{"formula": "MgCuAs", "sg": "P3m1", "case": "(11-20) surface, 6.2 Å film", "xc": "r²SCAN", "mean distance to the nearest neighbour [Å]": 2.436, "distance between the film's outermost nuclei [Å]": 4.736, "shortest distance between two atoms [Å]": 2.328}
{"formula": "LaSbP₂", "sg": "Cm", "case": "(010) surface, 4.0 Å film", "xc": "r²SCAN", "mean distance to the nearest neighbour [Å]": 2.615, "distance between the film's outermost nuclei [Å]": 4.586}
{"formula": "Mn5Co", "sg": "P-62m", "case": "(10-10) surface, 7.4 Å film", "xc": "GGA-PBEsol", "remark": "doubtful", "mean distance to the nearest neighbour [Å]": 2.370, "distance between the film's outermost nuclei [Å]": 6.316, "shortest distance between two atoms [Å]": 2.357}
{"formula": "TiNbSi", "sg": "P-62m", "case": "(10-10) surface, 17.6 Å film", "xc": "r²SCAN", "mean distance to the nearest neighbour [Å]": 2.573, "distance between the film's outermost nuclei [Å]": 16.16, "shortest distance between two atoms [Å]": 2.483}
{"formula": "BaCa₂Mg", "sg": "P4mm", "case": "(110) surface, 5.8 Å film", "xc": "r²SCAN", "mean distance to the nearest neighbour [Å]": 3.447, "distance between the film's outermost nuclei [Å]": 3.321, "shortest distance between two atoms [Å]": 3.206}
{"formula": "Ti₄MoC₄", "sg": "I4/m", "case": "(100) surface, 13.5 Å film", "xc": "r²SCAN", "mean distance to the nearest neighbour [Å]": 2.041, "distance between the film's outermost nuclei [Å]": 12.90, "shortest distance between two atoms [Å]": 1.940}
{"formula": "Pt7Cu4", "sg": "P-1", "case": "(010) surface, 4.6 Å film", "xc": "r²SCAN", "mean distance to the nearest neighbour [Å]": 2.542, "distance between the film's outermost nuclei [Å]": 3.611, "shortest distance between two atoms [Å]": 2.494}
{"formula": "ScAlN2", "sg": "P3m1", "case": "(11-20) surface, 8.3 Å film", "xc": "r²SCAN", "mean distance to the nearest neighbour [Å]": 1.924, "distance between the film's outermost nuclei [Å]": 7.056, "shortest distance between two atoms [Å]": 1.794}
{"formula": "VCo₄Ga₃", "sg": "I4/mmm", "case": "(100) surface, 6.0 Å film", "xc": "GGA-PBEsol", "mean distance to the nearest neighbour [Å]": 2.392, "distance between the film's outermost nuclei [Å]": 4.511, "shortest distance between two atoms [Å]": 2.345}
{"formula": "CuFeSb", "sg": "P4/nmm", "case": "(100) surface, 7.7 Å film", "xc": "r²SCAN", "mean distance to the nearest neighbour [Å]": 2.579, "distance between the film's outermost nuclei [Å]": 6.168, "shortest distance between two atoms [Å]": 2.494}
{"formula": "TiNb2Si6", "sg": "C222", "case": "(001) surface, 13.1 Å film", "xc": "r²SCAN", "mean distance to the nearest neighbour [Å]": 2.560, "distance between the film's outermost nuclei [Å]": 10.94, "shortest distance between two atoms [Å]": 2.543}
{"formula": "Y₃Rh₂In", "sg": "P4/mmm", "case": "(110) surface, 9.5 Å film", "xc": "r²SCAN", "mean distance to the nearest neighbour [Å]": 2.909, "distance between the film's outermost nuclei [Å]": 7.492, "shortest distance between two atoms [Å]": 2.730}
{"formula": "Pd₈AgZn₂", "sg": "C2/m", "case": "(100) surface, 19.6 Å film", "xc": "r²SCAN", "mean distance to the nearest neighbour [Å]": 2.621, "distance between the film's outermost nuclei [Å]": 18.50, "shortest distance between two atoms [Å]": 2.496}
{"formula": "Fe₄Pd₃Ni", "sg": "C2/m", "case": "(010) surface, 5.4 Å film", "xc": "r²SCAN", "mean distance to the nearest neighbour [Å]": 2.454, "distance between the film's outermost nuclei [Å]": 4.273, "shortest distance between two atoms [Å]": 2.353}
{"formula": "SrLaZn₂Si₂", "case": "(11-20) thin film, about 8 Å thick (on the ordered crystal's own axes), with Y for the outermost La", "xc": "GGA-PBEsol", "mean distance to the nearest neighbour [Å]": 2.627, "height between the outermost atoms [Å]": 6.455, "distance from a replaced site to the nearest atom of the rest of the film [Å]": 2.940}
{"formula": "ScRuCoP₂", "sg": "I-4m2", "case": "(100) surface, 3.8 Å film", "xc": "r²SCAN", "mean distance to the nearest neighbour [Å]": 2.269, "distance between the film's outermost nuclei [Å]": 2.974, "shortest distance between two atoms [Å]": 2.134}